First-principles data

Task: estimate the r²SCAN result for GaAlCuCo2Ti [No. 25] (periodic 1/1 multilayer).
Answer: E_f -0.3 eV/atom

Q: What does r²SCAN give for AuTaZr2 [No. 123]?
A: The E_f is -0.3 eV/atom.

Q: What does GGA-PBEsol give for SnCuNiCo [No. 38] (periodic 1/1 multilayer)?
A: The E_f is 0.0 eV/atom.

Q: What does LDA give for Mg2SiGeO6 [No. 12] (periodic 1/1 multilayer) (remark: doubtful: it includes the strain energy of another functional's geometry)?
A: The E_f is -2.8 eV/atom.

Q: What does r²SCAN give for Cu2AgI2Br2 [No. 35] (periodic 1/1 multilayer)?
A: The E_f is -0.4 eV/atom.

Q: What does r²SCAN give for InFe2S2 [No. 139] (remark: doubtful: it includes the strain energy of another functional's geometry)?
A: The E_f is -0.2 eV/atom.

Q: What does GAM give for PbLiNaGeBr3Cl3 [No. 146] (periodic 1/1 multilayer)?
A: The E_f is -1.2 eV/atom.

Task: estimate the rMS-RPBEl result for MoY2O2 [No. 139].
Answer: E_f -1.6 eV/atom

Q: What does PET-OMat-S (machine-learned potential) give for Mg5Y [Cmmm]?
A: The E_f is 0.0 eV/atom.

Task: estimate the HSE result for CdMgS2 [No. 122].
Answer: E_f -1.1 eV/atom

Q: What does PET-OMat-S (machine-learned potential) give for Ni2Co2ZrMg [No. 115] (periodic 2/2 multilayer)?
A: The E_f is -0.3 eV/atom.

Task: estimate the r²SCAN result for CoPdGe2 [P21/c] (2 + 2 superlattice).
Answer: E_f -0.3 eV/atom

Q: What does HSE give for AuAgPt6 [No. 123] (periodic 1/1 multilayer) (remark: doubtful: it includes the strain energy of another functional's geometry)?
A: The E_f is 0.0 eV/atom.

Q: What does LDA give for TaNbAs4 [P2/m] (1 + 1 superlattice) (remark: doubtful: it includes the strain energy of another functional's geometry)?
A: The E_f is -0.5 eV/atom.

Task: estimate the r²SCAN result for Y2CuInC [P4/mmm] (remark: doubtful: it includes the strain energy of another functional's geometry).
Answer: E_f -0.4 eV/atom

Q: What does GGA-PBEsol give for Rb3Cs3TeSe5 [No. 157] (periodic 2/2 multilayer)?
A: The E_f is -0.9 eV/atom.